Li₂MgSnS₄ (No. 82) was studied in r2SCAN, where its me* equals 0.46 m_e. Within PBEsol, W₂B (No. 140) ([001] axis strained uniaxially by -2.25%) is found to have a N(E) within ~0.2 eV of EF of 0.590 states/eV per atom, an E(ε) − E(0) of 8.159 meV per atom and a uniaxial normal stress (compression negative) of -9.492 GPa. Within r2SCAN, V₄TiC₅ (No. 166) (under biaxial strain of -2% in the (0001) plane) is found to have a volume of 9 Å3/atom. ScAuS2 (R-3m) was studied in r2SCAN, where its theoretical density equals 6.589 g/cm³, its ⟨dNN⟩ equals 2.649 Å, its a-axis length equals 3.828 Å, its lattice constant c equals 18.24 Å and its ⟨dNN⟩ (S site, 6-fold coordination) equals 2.684 Å. MnZnS₂ (No. 156) (antiferromagnetic order between adjacent (10-10) planes) was studied in r2SCAN, where its volume equals 21 Å3/atom. La₂Rh₄FeAs₃ (No. 115) was studied in AM05, where its N(E) within ~0.2 eV of EF equals 0.616 states/eV per atom, its spin polarization P close to the Fermi level equals -11.72 % and its highest spin moment of any atom equals 2.741 μB. HfIrNiSi2 (Cccm) was studied in SCAN (remark: doubtful: it includes the strain energy of another functional's geometry), where its E_f equals -0.9 eV/atom. YNi₂B₂ (No. 70) was studied in PBEsol, where its E_f equals -0.5 eV/atom.